Simulation summary

- intermetallic Cr₂Ga (P3̄m1): r2SCAN+rVV10 energy of formation -0.05 eV per atom
- Ba1 La1 O5 Sb1 (P2₁/c): r2SCAN meta-GGA energy of formation -2.69 eV per atom
- Be2As2O7 (P-1): r2SCAN meta-GGA energy of formation -1.82 eV per atom
- intermetallic CaZnSn₂ (P2₁): r2SCAN meta-GGA energy of formation -0.38 eV per atom